First-principles data

## one Sn adatom on TiN(111) fully covered with NH at the bulk-continuation N sites
transition-state theory on rev-vdW-DF2 with r2SCAN+rVV10's prefactor results
remark: the same calculation in r2SCAN+rVV10 missed its lab check on barriers; an idealized termination
k_hop per path along the easiest direction (T = 25 °C): 17000 s⁻¹
k_hop per path along the easiest direction (T = 100 °C): 830000 s⁻¹
k_hop per path along the easiest direction (T = 250 °C): 6.8e+07 s⁻¹
k_hop per path along the easiest direction (T = 400 °C): 7.9e+08 s⁻¹

## carbon vacancy near the interface of SiO2 with the two polar faces of 4H-SiC in model 3, SiC side of interface 1 between Si-face 4H-SiC(0001) and SiO2, depth 1.2 Å, site with bonds to 4 Si
DFT-HSE06 results
remark: one site in one model; the defect moves or rebonds away from this site
net spin magnetic moment in charge state +1: 1 Bohr magnetons
minimum Si–Si distance across the vacancy (q = +1): 3.24 Å
Hirshfeld spin on the main spin-bearing atom, Si, q = +1: 0.43 Bohr magnetons